{"formula": "H/Si(110) (H-capped everywhere but the reacting site)", "case": "band of the Si-H stretch of SiH bonded to three Si (3 modes per cell) at the reacting site after the step SiH2Cl2(g) → SiHCl2* + H* (at two bonded surface atoms (bare Si and bare Si)), simulation cell of 1.3 nm²", "xc": "r2SCAN+rVV10", "remark": "the product may have lower forms", "mean bond length ⟨r⟩ of the stretching bonds [angstrom]": 1.492, "Cartesian harmonic force constant k coupling the two atoms along their bond [eV/Å²]": 16.0}
{"formula": "hydroxylated m-HfO2(-111) surface (OH coverage: 2.3 nm⁻² terminal, 2.3 nm⁻² bridging)", "case": "band of the O-H stretch of OH bonded to two Hf (one mode per cell) at the reacting site after the step OH* + CF3COOH → O2CCF3* + H2O, simulation cell of 1.3 nm²", "xc": "rev-vdW-DF2", "remark": "the product may have lower forms", "mean bond length ⟨r⟩ of the stretching bonds [angstrom]": 0.973}
{"formula": "β-Si3N4(0001) with 6.0 NH2 and 6.0 NH per nm²", "case": "band of the symmetric Si-C stretch of CH3 bonded to Si (mixed with the Si-N stretch of N bonded to two C and Si; one mode per cell) at the reacting site after the step N-H* + SiMe2(NMe2)2 → N-SiMe2(NMe2)* + HNMe2, 1.5 nm² cell", "xc": "rev-vdW-DF2", "remark": "the product may have lower forms", "mean bond length ⟨r⟩ of the stretching bonds [angstrom]": 1.882}
{"formula": "hydroxylated α-Al2O3(0001), with 15.3 bridging OH per nm²", "case": "band of the O-H stretch of OH bonded to two Al and Hf (one mode per cell) at the reacting site after the step O-H* + Hf(OMe)4 → O-Hf(OMe)3* + MeOH, 1.4 nm² cell", "xc": "rev-vdW-DF2", "remark": "the product may have lower forms", "mean bond length ⟨r⟩ of the stretching bonds [angstrom]": 0.978}